At the harmonic transition-state theory on optB88-vdW//rev-vdW-DF2 level, the reaction Si3H8* → SiH3SiH2* + SiH3* on Co/Si-terminated CoSi(100) precovered with 1.3 iPr-amd per nm² (1.56 nm² cell, iPr-amd: N,N'-diisopropylacetamidinate) (remark: the same calculation in rev-vdW-DF2 missed its lab check on clean surfaces' barriers; an adsorbate has partly split; an adsorbed state may be short-lived; it may split as it lands) shows a log10 of the forward rate coefficient in s⁻¹ at 200 °C of 9.0, a log10 of the forward rate coefficient in s⁻¹ at 300 °C of 9.6 and a log10 of the forward rate coefficient in s⁻¹ at 400 °C of 10.1.
At the optB86b-vdW on r2SCAN geometries level, a Ga interstitial defect in tungsten hemicarbide (W₂C) (P3̄1m, #162) (remark: not checked against measurements) shows a dissolution energy of Ga, referenced to bulk Ga of 4.48 eV.
According to DD-r2SCAN, a vacant As site complexed with Sn at the Ga position in ZB gallium monoarsenide (lowest-energy configuration for each charge state) has a (2+/0) level relative to the valence band maximum of 0.62 eV, a ∂(ε(+2/0) − E_VBM)/∂P of -55 meV/GPa and a shift per unit pressure of the (+2/0) trap depth measured from the conduction band edge, EC − ET of 169 meV/GPa.
According to r2SCAN meta-GGA, a Σ7 (321)[1̄11] symmetric tilt boundary in fcc Al doped substitutionally with Pb (Pb boundary coverage Γ = 1/(0.30 nm²), extension normal to the boundary at 0 K with the in-plane lattice clamped, bicrystal with 52 sites, least width 4.9 Å and 14 Å between adjacent boundaries) (remark: a rearranged structure's, as it gave way in part first, so it may depend much on the loading steps) has a mean lateral stress at the highest normal stress, tension positive of 4.2 GPa and a shear stress τ on the boundary plane at maximum σn of 0.0 GPa.